ordered Mg₀.₅Zn₀.₅O (space group Pmn2₁, orthorhombic) (+0.5% biaxial strain in the (001) plane) was studied in PBE+D3(BJ), where its cell volume per atom equals 12.7 Å³ per atom.
Within LDA, Al₂SbBi (space group R3m, rhombohedral) is found to have a cell volume per atom of 30.0 Å³ per atom.